Compound & System & Theory & Remark & Zn 1s binding energy shift without final-state effects, relative to the Zn average in the defect-free film [eV] & Zn 1s binding energy shift without final-state effects, relative to the same atom in the absence of the defect [eV] \\
\hline
amorphous Ga-Zn oxide (Ga:Zn = 1:2) & Zn atom (with a share of the trapped electrons; neighbours O at 1.90, 2.10 and 2.15 Å; nearest metal Zn at 2.37 Å; 1.97 Å from the defect) at an O vacancy holding one H (charge -1; as H on metal; the missing O was bonded to 4 Zn; nearest metals Zn at 1.8 Å, Zn at 1.8 Å, Zn at 2.0 Å, Zn at 2.2 Å and Ga at 3.1 Å) & r²SCAN & not checked against measurements; a learned potential made the glass; it may ionize in a larger cell; metals trap two of the electrons, and in HSE06 such forms are almost never as stable as charge +1; without the cell's charged background, about 0.2 eV higher per unit of positive charge; with the core hole its sign may differ & 0.52 & 0.30 \\